Calculated properties

Calculations on orthorhombic Ca2 Pd1 Pt2 (space group Immm) with GGA-PBEsol yield a formation energy from the elements of -0.8 eV atom⁻¹.
Calculations on Cs2GaIBr6 (space group C2/c) with r2SCAN+rVV10 yield a formation energy from the elements of -1.3 eV atom⁻¹.
With r2SCAN+rVV10, we obtain for PbO (space group C2/c) a formation energy from the elements of -1.2 eV atom⁻¹. In experiments on PbO (β (yellow)), the formation enthalpy is -51.94 kcal/mol, or -1.126 eV/atom (298 K).
With HSE06+D3, we obtain for triclinic Cl6 Hf1 Hg3 (space group P-1) a formation energy from the elements of -1.3 eV atom⁻¹.